DFT results

Q: What does DFT-r2SCAN give for the (010) surface of CoIrZn6 (space group Pmm2) (ending in 0.5 Zn (out of 2 Zn) over CoZn, 2 Zn and IrZn)?
A: The work function φ is 4.38 eV.

Task: estimate the DFT-r2SCAN result for the (10-11) facet of Ba1 Ge1 Zn1 (space group P6<sub>3</sub>/mmc) (Zn-terminated, with Ge beneath).
Answer: work function φ 3.44 eV

Task: estimate the DFT-r2SCAN result for the (110) facet of Cr1 O4 Sn1 (space group Cmmm) (O-terminated, with Sn beneath).
Answer: work function φ 7.73 eV

Q: What does DFT-r2SCAN give for the (10-11) facet of Mg5 Rh2 (space group P6<sub>3</sub>/mmc) (Mg-terminated, with Mg and 2 Rh beneath)?
A: The work function φ is 3.46 eV.

Task: estimate the DFT-r2SCAN result for the (101) surface of YbRh2Ge2 (space group I4/mmm) (ending in half a plane of Yb over Rh).
Answer: work function φ 3.54 eV

Q: What does DFT-r2SCAN give for the (02-21) facet of Ca1 Ir1 O6 Sr3 (space group R-3c) (O-terminated, with SrCaO (out of SrCaO<sub>2</sub>) and O beneath)?
A: The work function φ is 2.88 eV.

Task: estimate the DFT-r2SCAN result for the (111) surface of Ti3CO2 (space group Fddd) (ending in TiO over O).
Answer: work function φ 4.07 eV

Task: estimate the DFT-r2SCAN result for the (10-12) facet of Ag2 Sc1 Sn2 Y1 (space group P3m1) (terminated by a half-occupied layer of Ag, with Sn beneath).
Answer: work function φ 4.19 eV